First-principles data

tetragonal Sc2ZnPb (P4/mmm, tetragonal) (+1.5% uniaxial strain along [100]) was studied in TPSS, where its density of states within about 0.2 eV of the Fermi level equals 0.637 states/eV per atom and its mean Fermi velocity equals 3.168 10⁵ m/s.
Within LDA, rhombohedral B5N3P2 (R3m, rhombohedral) is found to have a density of states within about 0.2 eV of the Fermi level of 0.057 states/eV per atom.
Within WC, tetragonal HfWS5 (I4mm, tetragonal) (at 3 GPa) is found to have a density of states within about 0.2 eV of the Fermi level of 0.452 states/eV per atom.
trigonal GaAl2BSb4 (P3m1, trigonal) was studied in vdW-DF2, where its density of states within about 0.2 eV of the Fermi level equals 0.037 states/eV per atom.
cubic NdNi3C (Pm-3m, cubic) (at 6 GPa) was studied in PBEsol, where its density of states within about 0.2 eV of the Fermi level equals 1.850 states/eV per atom, its spin polarisation near the Fermi level equals 65.05 % and its largest spin moment on one atom equals 2.880 μB.
tetragonal ZrCuPb2 (P4/nmm, tetragonal) (+3.6% biaxial strain in the (001) plane) was studied in PBEsol, where its density of states within about 0.2 eV of the Fermi level equals 0.547 states/eV per atom and its mean in-plane stress, positive in tension equals 3.833 GPa.
Within PBE+SOC, body-centered cubic columbium is found to have a density of states within about 0.2 eV of the Fermi level of 1.541 states/eV per atom and a mean Fermi velocity of 5.505 10⁵ m/s.
monoclinic Ag2Ni3Sn2 (Cm, monoclinic) (-4.5% biaxial strain in the (010) plane, other dimensions held) was studied in PBE, where its density of states within about 0.2 eV of the Fermi level equals 0.557 states/eV per atom.
Within PBEsol, orthorhombic Ni3Ag3Sn2 (Pmm2, orthorhombic) is found to have a density of states within about 0.2 eV of the Fermi level of 0.585 states/eV per atom.
trigonal SiNbAlC (P-3m1, trigonal) was studied in LDA, where its density of states within about 0.2 eV of the Fermi level equals 0.428 states/eV per atom.
hexagonal tungsten mononitride (WN) (P6_3/mmc, hexagonal) was studied in r2SCAN, where its density of states within about 0.2 eV of the Fermi level equals 0.387 states/eV per atom, its mean Fermi velocity equals 8.363 10⁵ m/s, its shear modulus (Hill average) equals 250.0 GPa, its Young's modulus (Hill average) equals 625.9 GPa, its energy relative to the WC type structure equals -80.79 meV/atom and its Poisson's ratio (Hill average) equals 0.252. Experimentally, WN (phase not stated) has a Young's modulus of 390 GPa (single crystal).
Within optB88-vdW, trigonal PbSi3C3Sn (P3m1, trigonal) (-0.8% biaxial strain in the (0001) plane) (remark: doubtful: the k-mesh, or the interpolation on it, may be too coarse) is found to have a density of states within about 0.2 eV of the Fermi level of 0.196 states/eV per atom.